* glassy silicon aluminum oxide (Si₀.₇₂Al₀.₂₈O₁.₈₆): r2SCAN+rVV10 (remark: a learned potential made the glass; this method failed its lab check; its conductivities tend to be low) κAF at 300 K 0.938 W/mK, thermal diffusivity (300 K) 0.525 mm²/s